DFT results

* BeS (beryllium sulphide) (space group No. 164), -3% (0001) biaxial strain, out-of-plane dimension fixed: HSE06+D3 calculated bandgap 4.47 eV; vs experimental value: unstrained BeS (F-43m): band gap = 5.5 eV
* 2H-SnS2 (space group P-3m1): r2SCAN+rVV10 calculated bandgap 1.73 eV; vs experimental value: band gap = 2.1 eV (berndtite)
* Al3In2As4Sb (space group No. 8): PBEsol calculated bandgap 0.66 eV
* HgCu2SiSTe2Se (space group No. 8): HSE06 calculated bandgap 1.10 eV
* Ga2AlZn3Y6 (space group No. 71), +2.4% uniaxial strain parallel to [001]: vdW-DF-cx calculated bandgap 0.00 eV
* InB3P2Sb2 (space group No. 156): HSE06 calculated bandgap 0.00 eV
* BiCdAg (space group No. 12): r2SCAN+SOC calculated bandgap 0.00 eV
* Sr6ZrO8 (space group Fm-3m): DD-PBE0+SOC calculated bandgap 6.43 eV
* TiWMoSi6 (space group Fmm2): HSE06 calculated bandgap 0.00 eV
* ZrB (zirconium monoboride) (space group No. 63): revTPSS calculated bandgap 0.00 eV; vs experimental value: ZrB (cubic, Fm-3m): band gap = 0 eV (a metal, no gap)
* Al2In3Sc3N8 (space group No. 10), -2% uniaxial strain parallel to [010]: CAM-B3LYP calculated bandgap 6.07 eV
* Bi2GaInS2 (space group No. 8), +1.12% [001]/[010] shear strain: HSEsol+SOC calculated bandgap 0.43 eV